DFT results

crystal & space group & system & theory & remark & isotropic ¹³C hyperfine coupling constant [MHz] & ¹³C anisotropic hyperfine parameter b (A∥ = a + 2b) [MHz] \\
\hline
4H-SiC & P63mc & B on Si's site next to Ga on Si's site, 4H polytype, charge -1, spin 1/2, on the hexagonal site of Si and the hexagonal site of Si, about C1 symmetry, nucleus: C with 1 B at 1.67 Å, 2 Si at 1.89 Å and 1 Ga at 2.15 Å, with the most spin & r²SCAN on HSE06 geometries & in a test radical the isotropic part was over 25% off the all-electron value & 57.8 & 33.7 \\